Simulation summary

compound; functional; log₁₀ of the free-hole density n_h in cm⁻³; log10 of the solubility limit in cm⁻³; solute supersaturation Δμ [eV]
hexagonal 4H-SiC with Al at a doping level of 10^19.85 cm⁻³ (growth conditions: 2000 °C, anion share 1); HSE06 defect energies in mass action; 18.72; 20.08; -0.189